First-principles data

According to PBEsol, RhPt3 (I4/mmm, no. 139) has an atomic volume of 14.6 A^3/atom.
According to PET-OMat-S (machine-learned potential), dicesium zinc tetrachloride (I4/mmm, no. 139) has an atomic volume of 32.6 A^3/atom.
According to r2SCAN, W3MoN4 (P3m1) has an atomic volume of 11.8 A^3/atom.
According to LDA, Mg2Zn3O5 (I4/mmm, no. 139) has an atomic volume of 9.3 A^3/atom.